NaMnO₂ in P1̄, lattice fixed to that of AgMnO₂ by r2SCAN meta-GGA → magnetic moment per atom 0.00 Bohr magnetons per atom
TaV₂MoO₆ in R3, ε_biax = -0.8% in the (0001) plane by PBEsol+U (remark: doubtful: the cells may differ in a second way, such as a distortion that only some of them made, so their differences needn't come from the stated change) → magnetic moment per atom 0.50 Bohr magnetons per atom
Sc₂Co₃Ir₃B₄ in P6/mmm by mBEEF → magnetic moment per atom 0.13 Bohr magnetons per atom
Rb₃NiO₂ in P4₂/mnm, FM state by MS-B86bl → magnetic moment per atom 0.17 Bohr magnetons per atom
TiFeIrZn in F-43m, spins up-up-down-down by DFT-LDA → magnetic moment per atom 0.00 Bohr magnetons per atom
FeAu in P4/mmm by DFT (PBEsol) → magnetic moment per atom 1.46 Bohr magnetons per atom
CrFeCo₄Al₂ in R3̄m by AM05 → magnetic moment per atom 1.00 Bohr magnetons per atom
BiCrCl6 in C2 by optB88-vdW+U → magnetic moment per atom 0.38 Bohr magnetons per atom